Cd$_2$RaP$_2$ in P-3m1, trigonal was studied in PBEsol, where its electron effective mass equals 0.07 m₀.